{"formula": "monoclinic (P21/c) HfO2 with Sc on 12.5% of the cation sites and Nb on 12.5% of the cation sites", "case": "stress-free, one quasi-random Hf24Sc4Nb4O64 cell", "xc": "HSE06 on r²SCAN+rVV10 geometries", "remark": "not checked against measurements", "total energy difference with respect to the polar Pca2_1 polymorph [meV per formula unit]": -67.8}
{"formula": "second transition state of the Si-N bond-breaking wet-etch reaction between aqueous H₃PO₄ and Si(NH₂)(OH)₂-NHSiH₃ (SiN_x cluster model)", "case": "3 further explicit waters, etchant at 1 mol/L, associative path; at this point: H transfer", "xc": "ωB97M-V/SMD//B3LYP-D4", "WBI(Si–N_leaving)": 0.61, "q_IAO(central Si) [e]": 1.82, "net atomic charge of the leaving N from IAO population analysis [e]": -1.07}
{"formula": "interstitial O in amorphous InGaZnO4 (cooled at 3 K/ps)", "case": "at a site where it rests at charge 0 as a peroxide ion, with O bonded to Ga at 1.98 Å, In at 2.39 Å, In at 2.48 Å, and O bonded to Zn at 2.09 Å, Zn at 2.12 Å, Ga at 2.13 Å", "xc": "HSE06 (relaxed in HSE06)", "remark": "a learned potential made the glass; not checked against measurements, and a related check on crystals missed; one site in one model", "E_CBM - E(0/−1) [eV]": 0.31, "acceptor ionization energy (0/−1) [eV]": 2.39}
{"formula": "(100) germanium with a 2×1 dimer reconstruction and every dimer atom singly H-terminated", "case": "etch step (*Ge)2(*GeH)GeH + H2O(g) + NH3(g) → (*Ge)2(*GeH)Ge(OH) + H2(g) + NH3(g) (H2O replacing H, with NH3 as the proton's relay), 1.28 nm² cell", "xc": "transition-state theory on rev-vdW-DF2//r²SCAN+rVV10", "remark": "r2SCAN+rVV10 missed its lab check on barriers", "log10 of the rate constant in s⁻¹ for reaction from the adsorbed state at 25 °C": -9.3, "log10 of the rate constant in s⁻¹ for reaction from the adsorbed state at 250 °C": -0.9, "log10 of the rate constant in s⁻¹ for reaction from the adsorbed state at 600 °C": 3.6}